{"formula": "Mg6Si2SO", "sg": "C2/m", "xc": "revTPSS", "remark": "doubtful: it includes the strain energy of another functional's geometry", "energy of mixing ΔE_mix (reference states: Mg₃SiO and Mg₃SiS, both in space group Imma) [meV per atom]": 37.45}